Calculated properties

La2Ir (space group I4/mcm, #140) | DFT (PBE) | ρ_calc: 9.19 g/cm3 | E_hull (compound itself excluded from the hull): 113 meV per atom | E_coh per atom: 5.76 eV/atom | Fermi-level density of states: 1.47 per eV per atom
Mg2Zn11 (space group Pm-3, #200) | DFT (PBEsol) | ρ_calc: 6.53 g/cm3 | Fermi-level density of states: 0.22 per eV per atom
anhydrite (CaSO4) (space group Cmcm) | DFT (r2SCAN) | ρ_calc: 2.97 g/cm3 | E_hull (compound itself excluded from the hull): -255 meV per atom | E_coh per atom: 5.13 eV/atom; vs lab value: density 2.96 g/cm³ (orthorhombic, 298 K), cohesive energy 2887.8 kJ/mol (298.15 K, enthalpy of atomisation at 298 K)
KCu2MnO6 (space group R-3, #148) | r2SCAN+U | ρ_calc: 3.82 g/cm3 | Fermi-level density of states: 0.485 per eV per atom
ZrNiCu2As2 (space group P-3m1, #164) | DFT (r2SCAN) | ρ_calc: 8.11 g/cm3 | E_coh per atom: 4.33 eV/atom | Fermi-level density of states: 0.20 per eV per atom
LiNiIn2 (space group Fm-3m, #225) | r2SCAN+rVV10 | ρ_calc: 7.75 g/cm3 | E_hull (compound itself excluded from the hull): 15 meV per atom | E_coh per atom: 3.23 eV/atom | Fermi-level density of states: 0.24 per eV per atom
BaCaSi (space group Pnma, #62) | DFT (PBE) | ρ_calc: 3.44 g/cm3 | E_hull (compound itself excluded from the hull): -32 meV per atom | E_coh per atom: 3.22 eV/atom
NbO2(NO3) (space group P2_1/m, #11) | r2SCAN+rVV10 | ρ_calc: 3.37 g/cm3 | E_coh per atom: 5.25 eV/atom